Calculated properties

compound  case  method  remark  0 K thermochemical limit for the reaction [eV]
the gas-phase dissociative ionization e⁻ + MoCl(CO)3 → Mo(CO)3⁺ + Cl + 2 e⁻  -  B2GP-PLYP-D3(BJ)//ωB97X-D3(BJ)  not checked against measurements  11.77
CH₃⁻ + CH₃CHNHCH(CH₃)₂ fragmentation channel in DEA to gaseous HNiPr₂  parent molecule: diisopropylamine  ωB97M-V//ωB97X-D3(BJ)  not checked against measurements  3.35
Cl⁻ production by DEA to gas-phase MoCl₂Br₂ with MoClBr₂ as the neutral fragment  -  B2GP-PLYP-D3(BJ)//ωB97X-D3(BJ)  not checked against measurements  0.05
gas-phase EI fragmentation pathway InCl(NH₂) + e⁻ → In(NH₂) + Cl⁺ + 2e⁻  -  CCSD(T)//ωB97X-D3(BJ)  not checked against measurements  15.08